First-principles data

Q: What does r2SCAN+rVV10//rev-vdW-DF2 give for CH2C* → CH2* + C* on Ru(10-11) (remark: the same calculation in rev-vdW-DF2 missed its lab check)?
A: The Ea from the adsorbed reactant is 1.13 eV.